transition-state theory on optB88-vdW//r²SCAN+rVV10 (no better than guessing on published processes) gives the initial uptake of (1,3-cyclohexadiene)(p-cymene)ruthenium with no inhibitor on (100) face of Cu2O with 5.6 bridging OH groups per square nanometer, as a model of natively oxidized copper, against amorphous SiO2 with 4.1 OH groups per square nanometer (p_precursor = 10 Pa) (remark: r2SCAN+rVV10 missed its lab check on sticking probabilities; first steps on ideal surfaces, not a film's selectivity; one patch of a glass that a learned potential made; the limits are for a further step that takes 1 s or no time; the slab has a lower form; this approach missed its lab check on selectivity; uptake on SiO2 may be too low; uptake on oxidised Cu is rough) a lower bound on log10 of the oxidized Cu:SiO2 uptake-rate ratio at 150 °C of -8.4, a lower bound on log10 of the oxidized Cu:SiO2 uptake-rate ratio at 250 °C of -7.9, a lower bound on log10 of the oxidized Cu:SiO2 uptake-rate ratio at 350 °C of -7.1, an upper limit of log10 of the uptake rate on oxidised Cu over that on SiO2 at 250 °C of -0.7 and an upper limit of log10 of the uptake rate on oxidised Cu over that on SiO2 at 350 °C of 1.2.